Relaxed structures from a DFT study of the etch step (*Ge)GeBr3 + HF(g) + H2O(g) → *GeH + GeBr3F(g) + H2O(g) (HF breaking the last Ge-Ge back bond, with H2O as the proton's relay) on Ge(111), with one H on each top Ge atom

They can include metastable forms, forms that only their symmetry keeps from distorting, and reference structures, such as a clean host or a free molecule. Many lattices were held, and may come from another functional. Learned potentials proposed many of the starting structures, and made any amorphous part.

A slab (3 Br, 1 F, 55 Ge, 20 H and 1 O atoms), relaxed in r2SCAN+rVV10 with the first 27 atoms held:
80
Lattice="11.9997 0 0 -5.9999 10.3921 0 0 0 27.5" pbc="T T F"
H 0 0 6
H 4 0 6
H 8 0 6
H -2 3.464 6
H 2 3.464 6
H 6 3.464 6
H -4 6.928 6
H 0 6.928 6
H 4 6.928 6
Ge 0 0 7.541
Ge 4 0 7.541
Ge 8 0 7.541
Ge -2 3.464 7.541
Ge 2 3.464 7.541
Ge 6 3.464 7.541
Ge -4 6.928 7.541
Ge 0 6.928 7.541
Ge 4 6.928 7.541
Ge 0 2.309 8.358
Ge 4 2.309 8.358
Ge 8 2.309 8.358
Ge -2 5.773 8.358
Ge 2 5.773 8.358
Ge 6 5.773 8.358
Ge -4 9.237 8.358
Ge 0 9.237 8.358
Ge 4 9.237 8.358
Ge 0 2.314 10.791
Ge 4.001 2.314 10.794
Ge 7.998 2.305 10.787
Ge -1.992 5.766 10.791
Ge 2.002 5.771 10.812
Ge 5.995 5.771 10.807
Ge -4.01 9.23 10.782
Ge 0.008 9.236 10.795
Ge 3.998 9.232 10.806
Ge 2.002 1.145 11.573
Ge 5.998 1.152 11.602
Ge 10.001 1.155 11.6
Ge 0.006 4.616 11.639
Ge 8.005 4.613 11.597
Ge -2.002 8.085 11.569
Ge 5.998 8.078 11.642
Ge 4.001 4.62 11.658
Ge 2.006 8.076 11.654
Ge 2.009 1.143 13.99
Ge 5.995 1.147 14.038
Ge 10.005 1.154 14.035
Ge 8.013 4.609 14.031
Ge -1.996 8.091 13.987
Ge 0.017 4.61 14.09
Ge 4.005 4.582 14.131
Ge 1.988 8.093 14.124
Ge 6.035 8.094 14.106
Ge 0.016 0.032 14.828
Ge 8.004 0.029 14.847
Ge -1.994 3.456 14.835
Ge -3.95 6.91 14.82
Ge -0.039 6.937 14.84
Ge -2.009 10.382 14.81
Ge 1.998 3.402 14.867
Ge 6.039 3.442 14.851
Ge 4.021 6.926 14.863
H 0.037 0.127 16.368
H 8 0.083 16.391
H 1.991 3.192 16.394
H 6.094 3.401 16.394
H 9.989 3.446 16.387
H -3.858 6.879 16.361
H -0.219 7.039 16.374
H -2.031 10.369 16.359
F 1.897 5.674 16.612
H 1.345 5.516 17.418
Ge 4.167 6.982 17.362
Br 6.066 8.109 18.138
Br 4.335 4.942 18.473
H -0.36 5.608 18.51
Br 2.474 8.208 18.473
O 0.571 5.409 18.664
H 0.927 6.176 19.141

A slab (3 Br, 1 F, 55 Ge, 20 H and 1 O atoms), relaxed in r2SCAN+rVV10 with the first 27 atoms held:
80
Lattice="11.9997 0 0 -5.9999 10.3921 0 0 0 27.5" pbc="T T F"
H 0 0 6
H 4 0 6
H 8 0 6
H -2 3.464 6
H 2 3.464 6
H 6 3.464 6
H -4 6.928 6
H 0 6.928 6
H 4 6.928 6
Ge 0 0 7.541
Ge 4 0 7.541
Ge 8 0 7.541
Ge -2 3.464 7.541
Ge 2 3.464 7.541
Ge 6 3.464 7.541
Ge -4 6.928 7.541
Ge 0 6.928 7.541
Ge 4 6.928 7.541
Ge 0 2.309 8.358
Ge 4 2.309 8.358
Ge 8 2.309 8.358
Ge -2 5.773 8.358
Ge 2 5.773 8.358
Ge 6 5.773 8.358
Ge -4 9.237 8.358
Ge 0 9.237 8.358
Ge 4 9.237 8.358
Ge -0.001 2.311 10.795
Ge 4 2.31 10.795
Ge 7.999 2.31 10.794
Ge -1.998 5.772 10.795
Ge 1.998 5.772 10.8
Ge 5.999 5.769 10.797
Ge -3.999 9.237 10.789
Ge 0.001 9.237 10.795
Ge 3.996 9.236 10.796
Ge 2 1.153 11.604
Ge 6.001 1.154 11.612
Ge 10 1.154 11.61
Ge 0 4.617 11.624
Ge 3.999 4.616 11.623
Ge 8.003 4.617 11.616
Ge -2 8.082 11.607
Ge 1.999 8.081 11.623
Ge 6.003 8.082 11.6
Ge 2 1.148 14.045
Ge -1.998 8.081 14.047
Ge 6.006 8.083 14.039
Ge 5.998 1.156 14.056
Ge 9.999 1.155 14.053
Ge -0.007 4.624 14.07
Ge 4.001 4.618 14.07
Ge 7.998 4.616 14.061
Ge 1.995 8.081 14.07
Ge 8 0.002 14.842
Ge 1.996 3.453 14.829
Ge -3.996 6.928 14.838
Ge 4.012 6.934 14.818
Ge -2 10.387 14.838
Ge 6 10.388 14.835
Ge 6.001 3.461 14.854
Ge 9.999 3.46 14.854
Ge -0.007 6.93 14.86
H 8 0.021 16.393
H 1.996 3.392 16.381
H 9.999 3.448 16.406
H 6.007 3.457 16.404
H -3.987 6.933 16.389
H -0.03 6.928 16.404
H 4.073 6.961 16.353
H -5.991 10.377 16.386
H -1.999 10.383 16.39
H 1.075 4.489 17.822
F 3.255 5.022 17.982
O 0.448 5.015 18.334
Br 2.158 8.052 18.549
H -0.18 4.377 18.686
Br 5.627 6.8 19.145
Ge 3.416 6.276 19.166
Br 2.808 5.402 21.162

A slab (3 Br, 1 F, 55 Ge, 20 H and 1 O atoms), relaxed in r2SCAN+rVV10 with the first 27 atoms held:
80
Lattice="11.9997 0 0 -5.9999 10.3921 0 0 0 27.5" pbc="T T F"
H 0 0 6
H 4 0 6
H 8 0 6
H -2 3.464 6
H 2 3.464 6
H 6 3.464 6
H -4 6.928 6
H 0 6.928 6
H 4 6.928 6
Ge 0 0 7.541
Ge 4 0 7.541
Ge 8 0 7.541
Ge -2 3.464 7.541
Ge 2 3.464 7.541
Ge 6 3.464 7.541
Ge -4 6.928 7.541
Ge 0 6.928 7.541
Ge 4 6.928 7.541
Ge 0 2.309 8.358
Ge 4 2.309 8.358
Ge 8 2.309 8.358
Ge -2 5.773 8.358
Ge 2 5.773 8.358
Ge 6 5.773 8.358
Ge -4 9.237 8.358
Ge 0 9.237 8.358
Ge 4 9.237 8.358
Ge 0.007 2.311 10.797
Ge 3.995 2.31 10.789
Ge 8.008 2.313 10.777
Ge -1.995 5.775 10.796
Ge 1.996 5.774 10.803
Ge 6.002 5.778 10.804
Ge -4.002 9.238 10.798
Ge -0.004 9.233 10.788
Ge 4.007 9.234 10.805
Ge 2.005 1.15 11.62
Ge 6.008 1.157 11.556
Ge 10.002 1.156 11.6
Ge 0.002 4.617 11.631
Ge 4.001 4.62 11.62
Ge 8.004 4.615 11.6
Ge -2.003 8.085 11.617
Ge 2.002 8.083 11.62
Ge 6.004 8.081 11.658
Ge 5.998 1.148 13.968
Ge 10.007 1.148 14.034
Ge 8.009 4.615 14.034
Ge 2.019 1.132 14.06
Ge 0.003 4.61 14.078
Ge 4.006 4.564 14.079
Ge -2.003 8.098 14.057
Ge 1.957 8.103 14.078
Ge 6.045 8.098 14.133
Ge 4.041 0.013 14.845
Ge 7.988 0.034 14.819
Ge 6.035 3.424 14.817
Ge 9.997 3.449 14.833
Ge 3.992 6.917 14.761
Ge 0.002 0.032 14.872
Ge 1.992 3.427 14.856
Ge -3.959 6.897 14.874
Ge -0.03 6.922 14.854
H -0.058 0.139 16.405
H 4.188 0.093 16.374
H 7.922 0.082 16.362
H 6.046 3.338 16.36
H 2.007 3.375 16.399
H 9.983 3.44 16.384
H -3.894 6.785 16.407
H -0.07 6.962 16.396
F -3.868 9.295 16.934
Ge 3.916 6.873 17.235
H -4.235 9.076 17.813
Br 2.084 5.828 18.197
Br 5.749 5.765 18.214
Br 3.894 9.014 18.217
H 7.002 7.756 19.114
O -4.849 8.714 19.141
H 6.249 9.072 19.12

A slab (3 Br, 1 F, 55 Ge, 20 H and 1 O atoms), relaxed in r2SCAN+rVV10 with the first 27 atoms held:
80
Lattice="11.9997 0 0 -5.9999 10.3921 0 0 0 27.5" pbc="T T F"
H 0 0 6
H 4 0 6
H 8 0 6
H -2 3.464 6
H 2 3.464 6
H 6 3.464 6
H -4 6.928 6
H 0 6.928 6
H 4 6.928 6
Ge 0 0 7.541
Ge 4 0 7.541
Ge 8 0 7.541
Ge -2 3.464 7.541
Ge 2 3.464 7.541
Ge 6 3.464 7.541
Ge -4 6.928 7.541
Ge 0 6.928 7.541
Ge 4 6.928 7.541
Ge 0 2.309 8.358
Ge 4 2.309 8.358
Ge 8 2.309 8.358
Ge -2 5.773 8.358
Ge 2 5.773 8.358
Ge 6 5.773 8.358
Ge -4 9.237 8.358
Ge 0 9.237 8.358
Ge 4 9.237 8.358
Ge 0.001 2.309 10.785
Ge 3.999 2.316 10.794
Ge 8.001 2.32 10.791
Ge -2.008 5.768 10.79
Ge 2.006 5.772 10.805
Ge 6.001 5.771 10.813
Ge -4.005 9.236 10.794
Ge 0.013 9.233 10.78
Ge 4.004 9.233 10.805
Ge 6.003 1.149 11.57
Ge 2.002 1.154 11.598
Ge 10.001 1.157 11.594
Ge -0.002 4.616 11.596
Ge 7.999 4.619 11.65
Ge -1.989 8.086 11.567
Ge 2.007 8.079 11.638
Ge 4.003 4.621 11.658
Ge 6 8.077 11.653
Ge 2.013 1.149 14.033
Ge 5.998 1.15 13.989
Ge 10.005 1.159 14.027
Ge -0.001 4.613 14.03
Ge -1.989 8.089 13.986
Ge 4.007 4.582 14.132
Ge 8.004 4.619 14.105
Ge 1.972 8.102 14.101
Ge 6.038 8.094 14.125
Ge 0.006 0.031 14.84
Ge 7.996 0.04 14.822
Ge 1.974 3.443 14.848
Ge -1.984 3.455 14.839
Ge -0.031 6.913 14.824
Ge 3.995 6.935 14.84
Ge -1.98 10.382 14.802
Ge 6.022 3.411 14.868
Ge -3.937 6.941 14.866
H 0.014 0.094 16.385
H 7.983 0.132 16.363
H 6.026 3.196 16.397
H -1.95 3.435 16.388
H 1.922 3.401 16.393
H -0.115 6.882 16.364
H -3.754 7.047 16.394
H -1.96 10.37 16.352
F 6.138 5.697 16.632
Ge 3.84 7.033 17.347
H 6.535 5.464 17.512
Br 1.937 8.141 18.134
Br 3.624 4.973 18.479
Br 5.525 8.233 18.485
O 6.978 5.205 18.887
H 6.184 4.78 19.247
H 6.943 6.104 19.25

A slab (3 Br, 1 F, 55 Ge, 20 H and 1 O atoms), relaxed in r2SCAN+rVV10 with the first 27 atoms held:
80
Lattice="11.9997 0 0 -5.9999 10.3921 0 0 0 27.5" pbc="T T F"
H 0 0 6
H 4 0 6
H 8 0 6
H -2 3.464 6
H 2 3.464 6
H 6 3.464 6
H -4 6.928 6
H 0 6.928 6
H 4 6.928 6
Ge 0 0 7.541
Ge 4 0 7.541
Ge 8 0 7.541
Ge -2 3.464 7.541
Ge 2 3.464 7.541
Ge 6 3.464 7.541
Ge -4 6.928 7.541
Ge 0 6.928 7.541
Ge 4 6.928 7.541
Ge 0 2.309 8.358
Ge 4 2.309 8.358
Ge 8 2.309 8.358
Ge -2 5.773 8.358
Ge 2 5.773 8.358
Ge 6 5.773 8.358
Ge -4 9.237 8.358
Ge 0 9.237 8.358
Ge 4 9.237 8.358
Ge 0 2.309 10.786
Ge 3.996 2.315 10.795
Ge 8.001 2.318 10.79
Ge -2.006 5.768 10.791
Ge 2.005 5.774 10.806
Ge 6.001 5.771 10.813
Ge -4.007 9.234 10.795
Ge 0.011 9.231 10.78
Ge 4.004 9.232 10.805
Ge 6.001 1.148 11.565
Ge 2 1.152 11.6
Ge 10 1.156 11.595
Ge -0.001 4.616 11.598
Ge 8 4.619 11.645
Ge -1.991 8.085 11.569
Ge 2.006 8.079 11.641
Ge 4.002 4.621 11.657
Ge 5.999 8.076 11.656
Ge 2.01 1.147 14.036
Ge 5.996 1.144 13.982
Ge 10.006 1.157 14.029
Ge -0.001 4.616 14.033
Ge -1.991 8.086 13.988
Ge 4.002 4.586 14.132
Ge 8.004 4.62 14.098
Ge 1.974 8.098 14.104
Ge 6.035 8.089 14.129
Ge 0.006 0.026 14.845
Ge 7.995 0.039 14.82
Ge -1.986 3.455 14.836
Ge -0.031 6.915 14.828
Ge -1.982 10.38 14.803
Ge 1.973 3.442 14.851
Ge 6.019 3.408 14.85
Ge -3.938 6.939 14.869
Ge 3.993 6.933 14.856
H 0.011 0.09 16.389
H 7.977 0.136 16.361
H 6.027 3.188 16.382
H -1.96 3.436 16.388
H 1.92 3.401 16.395
H -0.115 6.882 16.368
H -3.751 7.038 16.396
H -1.957 10.37 16.353
F 6.146 5.699 16.616
Ge 3.852 7.032 17.357
H 6.552 5.364 17.451
Br 1.944 8.139 18.138
Br 3.629 4.965 18.475
Br 5.551 8.175 18.48
H 7.121 3.896 18.704
O 7.031 4.856 18.756
H 6.24 5.007 19.296

A slab (3 Br, 1 F, 55 Ge, 20 H and 1 O atoms), relaxed in r2SCAN+rVV10 with the first 27 atoms held:
80
Lattice="11.9997 0 0 -5.9999 10.3921 0 0 0 27.5" pbc="T T F"
H 0 0 6
H 4 0 6
H 8 0 6
H -2 3.464 6
H 2 3.464 6
H 6 3.464 6
H -4 6.928 6
H 0 6.928 6
H 4 6.928 6
Ge 0 0 7.541
Ge 4 0 7.541
Ge 8 0 7.541
Ge -2 3.464 7.541
Ge 2 3.464 7.541
Ge 6 3.464 7.541
Ge -4 6.928 7.541
Ge 0 6.928 7.541
Ge 4 6.928 7.541
Ge 0 2.309 8.358
Ge 4 2.309 8.358
Ge 8 2.309 8.358
Ge -2 5.773 8.358
Ge 2 5.773 8.358
Ge 6 5.773 8.358
Ge -4 9.237 8.358
Ge 0 9.237 8.358
Ge 4 9.237 8.358
Ge -0.003 2.311 10.777
Ge 4.008 2.309 10.79
Ge 7.998 2.308 10.795
Ge -2 5.775 10.795
Ge 2 5.78 10.806
Ge 6.005 5.77 10.802
Ge -3.994 9.232 10.79
Ge 0.004 9.237 10.798
Ge 3.996 9.234 10.806
Ge 6.002 1.15 11.62
Ge 1.999 1.156 11.562
Ge 10.005 1.156 11.599
Ge 0.001 4.614 11.6
Ge 4.002 4.619 11.62
Ge 8.005 4.615 11.624
Ge -1.993 8.084 11.617
Ge 6.003 8.08 11.62
Ge 2.001 8.084 11.661
Ge 2.007 1.152 13.976
Ge 10.005 1.156 14.032
Ge 0.001 4.621 14.033
Ge 5.992 1.138 14.062
Ge 4.004 4.567 14.079
Ge 8.008 4.612 14.07
Ge -1.989 8.101 14.057
Ge 1.964 8.109 14.136
Ge 6.05 8.101 14.078
Ge 0.022 0.033 14.818
Ge 3.97 0.018 14.84
Ge 1.978 3.431 14.822
Ge -1.983 3.456 14.836
Ge 4.016 6.921 14.761
Ge 8.013 0.042 14.874
Ge 6.022 3.435 14.855
Ge -3.958 6.921 14.852
Ge -0.026 6.904 14.873
H 0.087 0.077 16.361
H 3.835 0.09 16.371
H 8.082 0.146 16.407
H 1.972 3.35 16.364
H -1.97 3.446 16.386
H 6.019 3.384 16.397
H -0.085 6.787 16.407
H -3.912 6.953 16.394
F -0.099 9.302 16.934
Ge 4.091 6.883 17.237
H 0.256 9.075 17.814
Br 2.262 5.769 18.221
Br 5.928 5.839 18.194
Br 4.11 9.023 18.219
H 1.028 7.747 19.098
O 0.846 8.699 19.152
H 1.735 9.087 19.165
